Computed values

According to AK13, the sodium silver zirconium telluride NaAg3ZrTe4 (P-43m) has a mean electronic relative permittivity of 5.378, a long-wavelength refractive index (mean over directions) of 2.319 and a birefringence (extraordinary less ordinary index) of 0.000.